{"compound": "sulfur-doped InSb (F-43m) with a dopant concentration of 2.3×10²⁰ atoms/cm³ (1.56% of the antimony replaced)", "system": "periodically arranged neutral dopants, cell fixed to the undoped r2SCAN+rVV10 one", "method": "r²SCAN", "remark": "the same calculation in HSE06 missed its lab check", "SOC-induced change in the optical effective mass (undoped host, rigid-band approximation, same electron concentration) [%]": 0.0}